r²SCAN gives the (110) surface of CrRh4 (I4/m) (12.6 Å film) (remark: doubtful) a mean density of states in a window of roughly ±0.2 eV centred on E_F of 1.105 states/eV per atom, a spin polarization near E_F of 24.64 % and a largest on-site spin moment of 2.926 Bohr magnetons. GGA-PBEsol gives Fe2CoPt (No. 119) a total magnetic moment per atom of 1.80 Bohr magnetons per atom. GGA-PBEsol predicts that In2VFCl4 (No. 123) has a length of lattice vector a of 7.212 Å, a unit cell dimension c of 3.847 Å, a ρ of 3.663 g/cc, a mean nearest-neighbour distance of 2.463 Å and a mean separation ⟨d⟩ between vanadium and its 2 closest neighbors of 1.924 Å. PET-MAD-S 1.6 (machine-learned potential) gives Cu8In(110) surface (No. 139) (11.0 Å thick layer) a surface energy of 1.83 J m⁻².